Computed values

| Compound | Space group | Case | measured | Functional | Result |
|---|---|---|---|---|---|
| C3S2 | Cmce | [100], [010] shear strain component = +1.5% | - | PBE0 | computed bandgap energy 3.6 eV |
| C5N4 | R3c | - | - | r2SCAN+D3(BJ) | median energy of optical excitations 8.574 eV |
| pyrochlore In2Ge2O7 | - | -1.2% uniaxial strain parallel to [110] | unstrained In2Ge2O7 (C2/m): band gap = 4.43 eV | HSE06 hybrid DFT | computed minimum direct band gap 3.226 eV; strain energy 1.154 meV atom⁻¹; longitudinal stress in uniaxial tension (+) or compression (−) -2.836 GPa |
| BaGe3O4 | P-62c | - | - | HSE06 hybrid DFT | computed minimum direct band gap 3.080 eV |
| Ba2SrSn3O9 | P4/mmm | - | - | SevenNet-0 (machine-learned potential) | atomic volume 14 Å3/atom |
| Mg2Zn3O5 | Imm2 | (001) in-plane biaxial strain of -4.5%, no out-of-plane cell relaxation | - | MACE-MPA-0 (machine-learned potential) | strain energy 46.16 meV atom⁻¹; avg. in-plane stress (+ = tension) -14.63 GPa |
| BiGaCl6 | R-3 | - | - | r2SCAN meta-GGA | modulus of rigidity (Hill average) 18.82 GPa; polycrystalline Young's modulus (Hill) 46.60 GPa; elastic modulus C11 50.94 GPa; elastic modulus C12 10.19 GPa; elastic modulus C13 22.31 GPa |
| Cd2Al2O5 | R3m | - | - | r2SCAN meta-GGA | effective mass of electrons 0.26 m_e |